Task: estimate the scalar-relativistic r2SCAN result for a neutral C atom interacting with a neutral Lu atom in vacuum (lowest state identified, atoms colliding head-on, vs. initial relative kinetic energy) (remark: not checked against measurements).
Answer: distance of closest approach r0 at E = 1 eV 1.441 Å, distance of closest approach r0 at E = 3 eV 1.373 Å, distance of closest approach r0 at E = 10 eV 1.228 Å, distance of closest approach r0 at E = 30 eV 1.045 Å, distance of closest approach r0 at E = 100 eV 0.830 Å and distance of closest approach r0 at E = 300 eV 0.632 Å

Q: What does scalar-relativistic LDA give for an isolated pair of neutral Ne and Ba atoms (lowest electronic state found, head-on collision, by centre-of-mass energy) (remark: not checked against measurements)?
A: The distance of closest approach r0 at E = 1000 eV is 0.508 Å.

Task: estimate the scalar-relativistic CCSD(T) result for a neutral Be atom interacting with a neutral Ru atom in vacuum (lowest state identified, atoms colliding head-on, vs. initial relative kinetic energy) (remark: not checked against measurements).
Answer: distance of closest approach r0 at E = 1000 eV 0.3547 Å and distance of closest approach r0 at E = 3000 eV 0.2157 Å

Task: estimate the scalar-relativistic CCSD(T) result for a neutral Mn atom interacting with a neutral Fe atom in vacuum (lowest state identified, atoms colliding head-on, vs. initial relative kinetic energy) (remark: not checked against measurements).
Answer: distance of closest approach r0 at E = 1 eV 2.016 Å, distance of closest approach r0 at E = 30 eV 1.112 Å, distance of closest approach r0 at E = 100 eV 0.895 Å, distance of closest approach r0 at E = 300 eV 0.698 Å, distance of closest approach r0 at E = 1000 eV 0.512 Å and distance of closest approach r0 at E = 3000 eV 0.355 Å

Task: estimate the scalar-relativistic r2SCAN result for a neutral In atom interacting with a neutral Tl atom in vacuum (lowest state identified, atoms colliding head-on, vs. initial relative kinetic energy) (remark: not checked against measurements).
Answer: distance of closest approach r0 at E = 300 eV 1.027 Å, distance of closest approach r0 at E = 1000 eV 0.768 Å and distance of closest approach r0 at E = 3000 eV 0.565 Å

Task: estimate the scalar-relativistic Hartree-Fock result for a neutral Pb atom interacting with a neutral Bi atom in vacuum (lowest state identified, atoms colliding head-on, vs. initial relative kinetic energy) (remark: not checked against measurements).
Answer: distance of closest approach r0 at E = 300 eV 1.099 Å, distance of closest approach r0 at E = 1000 eV 0.832 Å and distance of closest approach r0 at E = 3000 eV 0.618 Å

Q: What does scalar-relativistic MP2 give for a neutral Al atom interacting with a neutral K atom in vacuum (lowest state identified, atoms colliding head-on, vs. initial relative kinetic energy) (remark: not checked against measurements)?
A: The distance of closest approach r0 at E = 1 eV is 2.322 Å, the distance of closest approach r0 at E = 3 eV is 1.990 Å, the distance of closest approach r0 at E = 10 eV is 1.578 Å, the distance of closest approach r0 at E = 30 eV is 1.258 Å, the distance of closest approach r0 at E = 100 eV is 0.938 Å and the distance of closest approach r0 at E = 300 eV is 0.643 Å.

Q: What does scalar-relativistic r2SCAN give for an isolated pair of neutral Sb and Re atoms (lowest electronic state found, head-on collision, by centre-of-mass energy) (remark: not checked against measurements; lacks spin-orbit coupling, which matters here)?
A: The distance of closest approach r0 at E = 1 eV is 1.998 Å, the distance of closest approach r0 at E = 3 eV is 1.914 Å, the distance of closest approach r0 at E = 10 eV is 1.752 Å, the distance of closest approach r0 at E = 30 eV is 1.540 Å and the distance of closest approach r0 at E = 100 eV is 1.254 Å.

Q: What does scalar-relativistic LDA give for a neutral K atom interacting with a neutral Xe atom in vacuum (lowest state identified, atoms colliding head-on, vs. initial relative kinetic energy) (remark: not checked against measurements)?
A: The distance of closest approach r0 at E = 1 eV is 2.603 Å, the distance of closest approach r0 at E = 3 eV is 2.291 Å, the distance of closest approach r0 at E = 10 eV is 1.919 Å, the distance of closest approach r0 at E = 30 eV is 1.560 Å, the distance of closest approach r0 at E = 100 eV is 1.183 Å and the distance of closest approach r0 at E = 300 eV is 0.875 Å.

Task: estimate the scalar-relativistic CCSD(T) result for an isolated pair of neutral Tl and Bi atoms (lowest electronic state found, head-on collision, by centre-of-mass energy) (remark: not checked against measurements; lacks spin-orbit coupling, which matters here).
Answer: distance of closest approach r0 at E = 1 eV 2.258 Å, distance of closest approach r0 at E = 3 eV 2.104 Å, distance of closest approach r0 at E = 10 eV 1.867 Å, distance of closest approach r0 at E = 30 eV 1.620 Å and distance of closest approach r0 at E = 100 eV 1.339 Å

Task: estimate the scalar-relativistic CCSD(T) result for a neutral Mo atom interacting with a neutral Sb atom in vacuum (lowest state identified, atoms colliding head-on, vs. initial relative kinetic energy) (remark: not checked against measurements; less sure, as one determinant describes the pair poorly).
Answer: distance of closest approach r0 at E = 10 eV 1.757 Å and distance of closest approach r0 at E = 30 eV 1.527 Å

Q: What does scalar-relativistic MP2 give for a neutral He atom interacting with a neutral Be atom in vacuum (lowest state identified, atoms colliding head-on, vs. initial relative kinetic energy) (remark: not checked against measurements)?
A: The distance of closest approach r0 at E = 1 eV is 1.727 Å, the distance of closest approach r0 at E = 3 eV is 1.146 Å, the distance of closest approach r0 at E = 10 eV is 0.791 Å, the distance of closest approach r0 at E = 30 eV is 0.564 Å, the distance of closest approach r0 at E = 100 eV is 0.3466 Å and the distance of closest approach r0 at E = 300 eV is 0.1828 Å.

Q: What does scalar-relativistic LDA give for a neutral Sc atom interacting with a neutral Os atom in vacuum (lowest state identified, atoms colliding head-on, vs. initial relative kinetic energy) (remark: not checked against measurements; lacks spin-orbit coupling, which matters here)?
A: The distance of closest approach r0 at E = 1 eV is 1.513 Å, the distance of closest approach r0 at E = 3 eV is 1.477 Å, the distance of closest approach r0 at E = 10 eV is 1.389 Å, the distance of closest approach r0 at E = 30 eV is 1.250 Å and the distance of closest approach r0 at E = 100 eV is 1.043 Å.

Task: estimate the scalar-relativistic LDA result for an isolated pair of neutral Cu and Os atoms (lowest electronic state found, head-on collision, by centre-of-mass energy) (remark: not checked against measurements; lacks spin-orbit coupling, which matters here).
Answer: distance of closest approach r0 at E = 1 eV 1.749 Å, distance of closest approach r0 at E = 3 eV 1.674 Å, distance of closest approach r0 at E = 10 eV 1.519 Å, distance of closest approach r0 at E = 30 eV 1.317 Å and distance of closest approach r0 at E = 100 eV 1.079 Å

Task: estimate the scalar-relativistic CCSD(T) result for a neutral Co atom interacting with a neutral Ta atom in vacuum (lowest state identified, atoms colliding head-on, vs. initial relative kinetic energy) (remark: not checked against measurements).
Answer: distance of closest approach r0 at E = 300 eV 0.841 Å

Task: estimate the scalar-relativistic r2SCAN result for a neutral Lu atom interacting with a neutral Os atom in vacuum (lowest state identified, atoms colliding head-on, vs. initial relative kinetic energy) (remark: not checked against measurements; lacks spin-orbit coupling, which matters here).
Answer: distance of closest approach r0 at E = 1 eV 1.757 Å, distance of closest approach r0 at E = 3 eV 1.695 Å, distance of closest approach r0 at E = 10 eV 1.566 Å, distance of closest approach r0 at E = 30 eV 1.401 Å and distance of closest approach r0 at E = 100 eV 1.182 Å